First-principles data

| crystal | symmetry | theory | remark | result |
|---|---|---|---|---|
| tetragonal TlSe | I4/mcm, no. 140 | r2SCAN + spin-orbit coupling | The undoped crystal's own electrons and holes change the coefficient by 10 μV/K or more up to 10¹⁸ per cm³ at 300 K, up to 10¹⁹ at 600 K and up to 10²⁰ at 900 K, and the second set's often at heavier doping and lower temperature too. Those values, of which some even have their sign reversed, hang on the gap, and on giving electrons and holes the same relaxation time. r2SCAN usually makes a gap too narrow. HSE06 gives these bands a gap of 0.44 eV | intrinsic carrier conc. (T = 300 K) 7.7e+17 cm^-3; intrinsic carrier conc. (T = 600 K) 7.7e+18 cm^-3; intrinsic carrier conc. (T = 900 K) 2.3e+19 cm^-3 |
| Ti₂Pt₂GaSb | I4̄2d, no. 122 | HSE06 + spin-orbit coupling | - | intrinsic carrier conc. (T = 900 K) 1.5e+17 cm^-3 |
| AgIn₃Sb₂Te₂ | P4̄m2, no. 115 | HSE06 + spin-orbit coupling | - | intrinsic carrier conc. (T = 300 K) 6.3e+15 cm^-3; intrinsic carrier conc. (T = 600 K) 2.9e+17 cm^-3; intrinsic carrier conc. (T = 900 K) 1.5e+18 cm^-3 |
| Be₂SnGeP₄ | I4̄, no. 82 | HSE06 + spin-orbit coupling | - | intrinsic carrier conc. (T = 900 K) 3.6e+15 cm^-3 |
| orthorhombic antiperovskite Sr₃SiO | - | r2SCAN + spin-orbit coupling | The undoped crystal's own electrons and holes change the coefficient by 10 μV/K or more up to 10¹⁸ per cm³ at 600 K and up to 10¹⁹ at 900 K, and the second set's often at heavier doping and lower temperature too. Those values hang on the gap, and on giving electrons and holes the same relaxation time. r2SCAN usually makes a gap too narrow. HSE06 gives these bands a gap of 0.71 eV | intrinsic carrier conc. (T = 300 K) 3.5e+14 cm^-3; intrinsic carrier conc. (T = 600 K) 1.9e+17 cm^-3; intrinsic carrier conc. (T = 900 K) 2.3e+18 cm^-3 |
| GaRhS₃ | Pnma, no. 62 | r2SCAN + spin-orbit coupling | - | intrinsic carrier conc. (T = 900 K) 1.7e+16 cm^-3 |
| BaAu₂GeSeS₃ | P1, no. 1 | r2SCAN + spin-orbit coupling | The undoped crystal's own electrons and holes change the coefficient by 10 μV/K or more up to 10¹⁸ per cm³ at 900 K, and the second set's often at heavier doping and lower temperature too. Those values hang on the gap, and on giving electrons and holes the same relaxation time. r2SCAN usually makes a gap too narrow. HSE06 gives these bands a gap of 1.44 eV | intrinsic carrier conc. (T = 600 K) 2.3e+15 cm^-3; intrinsic carrier conc. (T = 900 K) 1.1e+17 cm^-3 |
| BaNiN3 | C2/m | r2SCAN + spin-orbit coupling | The undoped crystal's own electrons and holes change the coefficient by 10 μV/K or more up to 10¹⁹ per cm³ at 600 K and up to 10²⁰ at 900 K, and the second set's often at heavier doping and lower temperature too. Those values, of which some even have their sign reversed, hang on the gap, and on giving electrons and holes the same relaxation time. r2SCAN usually makes a gap too narrow. HSE06 gives these bands a gap of 1.66 eV; The holes are so heavy that they may hop rather than move in bands, which the calculation assumes | intrinsic carrier conc. (T = 300 K) 7.2e+15 cm^-3; intrinsic carrier conc. (T = 600 K) 5.7e+18 cm^-3; intrinsic carrier conc. (T = 900 K) 5.9e+19 cm^-3 |